rev-vdW-DF2 with HSE06 band edges predicts that the Mg_{Al} defect in alpha-AlF3 [R-3c] (Δμi = 0 for all elements, relative to the elemental phases) (remark: not checked against measurements) has a defect formation energy at mid-gap of 1.68 eV and an energetically most favorable charge state, Fermi level halfway between VBM and CBM of -1 e.

rev-vdW-DF2 with HSE06 band edges predicts that the Al_{Ga} defect in zincblende GaAs (Δμi = 0 for all elements, relative to the elemental phases) (remark: not checked against measurements) has a defect formation energy at mid-gap of -0.34 eV and an energetically most favorable charge state, Fermi level halfway between VBM and CBM of 0.00 e.